Simulation summary

rev-vdW-DF2 run on reaction Ir(EtCp)(chd)* → Ir(cyclo[CH2CHCHCHCHCH])(EtCp)* + H* on Ir(111) precovered with 3.7 NH per nm², 1.61 nm² cell, chd: 1,3-cyclohexadiene (remark: the layer has a lower arrangement that the search missed; the search may have missed a lower arrangement of the layer) finished: breaking C-H bond distance at the TS = 1.87 Å, magnitude of the imaginary vibrational wavenumber at the saddle point, slab kept rigid = 310 cm-1, transition-state net Bader charge of the adsorbate = 0.44 e, change in forward activation energy on including zero-point energy = -0.16 eV